According to HSE06 hybrid DFT, F_B (4-fold site) in orthorhombic MgB₄ (Pnma, no. 62) (substitution level 1/32) has a theoretical max. energy gap near EF of 0.710 eV and a theoretical occupied-unoccupied gap of 0.710 eV.

According to HSE06 hybrid DFT, Se_Te (site 5 of 7) in rhombohedral MgCd₅ZnTe₇ (R3m, no. 160) (substitution level 1/21) has a theoretical max. energy gap near EF of 1.612 eV and a theoretical occupied-unoccupied gap of 1.612 eV.

At the r²SCAN+D3(BJ) level, Bi_Sn (site 2 of 3) in monoclinic HfSn₃S₅Se₃ (Pm, no. 6) (substitution level 1/9) shows a theoretical max. energy gap near EF of 0.305 eV and a theoretical occupied-unoccupied gap of 0.000 eV.

At the HSE06+D3(BJ) level, Cl_Se (site 1 of 2) in monoclinic CuSe₂Br (P2₁/c, no. 14) (substitution level 1/16) (remark: doubtful) shows a theoretical max. energy gap near EF of 0.900 eV.

At the HSE06 hybrid DFT level, a neutral S vacancy in Cd3ZnSSe3 (Pm) (32-atom cell) shows a theoretical max. energy gap near EF of 1.924 eV and a theoretical occupied-unoccupied gap of 1.924 eV.

According to HSE06 hybrid DFT, Se_Cl in a sheet of ZrBrCl (doped with 12.5% selenium) (remark: doubtful: the step to a band edge, which was taken from another method's bands, may not hold here) has a theoretical max. energy gap near EF of 0.843 eV and a theoretical occupied-unoccupied gap of 0.843 eV.

According to TM, Hg_In in cubic Ba₂RuInO₆ (Fm3̄m, no. 225) (substitution level 1/4) (remark: not the ground state) has a theoretical max. energy gap near EF of 0.442 eV and a theoretical occupied-unoccupied gap of 0.000 eV.

According to HSEsol, an ultrathin sheet of Ga₂TeS has a theoretical max. energy gap near EF of 1.730 eV and a theoretical occupied-unoccupied gap of 1.730 eV.

At the r²SCAN+rVV10 level, an ultrathin sheet of LuHCl shows a theoretical max. energy gap near EF of 2.548 eV and a theoretical occupied-unoccupied gap of 0.000 eV.

At the GW (G0W0 from HSE06) level, triclinic Y₃MnAlPS₆ (P1, no. 1) (close dopant pair) (remark: not the ground state) shows a theoretical max. energy gap near EF of 0.796 eV and a theoretical occupied-unoccupied gap of 0.796 eV.

At the HSE06 hybrid DFT level, Mo_Cd in chalcopyrite CdGeAs₂ (substitution level 1/8) shows a theoretical max. energy gap near EF of 0.388 eV and a theoretical occupied-unoccupied gap of 0.388 eV. When undoped CdGeAs2 (I-42d) is measured, the band gap is 0.53 eV (0 K).

According to r²SCAN+D3(BJ), neutral V_Be in tetragonal BeZnTe₂ (P4̄m2, no. 115) (32-atom supercell) (remark: doubtful: the moment doesn't fit the electron count, so bands are partly filled on this k-mesh) has a theoretical max. energy gap near EF of 1.868 eV and a theoretical occupied-unoccupied gap of 0.000 eV.